DFT results

Crystal  Space group  Case  Theory  Result
Cu3SiTe4  I-42m  Co substituting for Cu (site 2 of 2), 1 in 12  r2SCAN meta-GGA  ΔE_sub 0.2 eV
MgCuSnS4  Imma  neutral S vacancy (next to 1 Cu, 2 Mg and 1 Sn), 28-atom cell, from the pure elements  MACE-MPA-0 (machine-learned potential)  defect formation energy -0.2 eV
UAsS (100)  I4/mmm, #139  5.7 Å thick film  DFT (PBEsol)  magnetic moment 0.6 Bohr magnetons per atom
KPO2H2  C2/c, #15  -  HSE06 hybrid DFT  calculated width of the largest electronic gap close to EF 6.668 eV; calculated energy of the lowest unoccupied state relative to the highest occupied state 6.668 eV
Ni3Pd2Ag3  C2, #5  -  PBEsol+DMFT  long-time d-shell moment in the paramagnet (maximum over sites) 0.698 μ_B; highest instantaneous on-site magnetic moment of the d electrons 1.030 μ_B; m*/m_band 4.388
Rh4InSe8 (001)  F-43m, #216  5.3 Å thick film  r2SCAN meta-GGA  calculated E_gap 0.0 eV
Cs2Rb2Na8AsP3  Fmm2, #42  -  r2SCAN meta-GGA  electron effective mass m* 0.15 m₀
Co2AgCu (11-20)  R3m, #160  3.9 Å thick film  HSE06 hybrid DFT  calculated E_gap 0.0 eV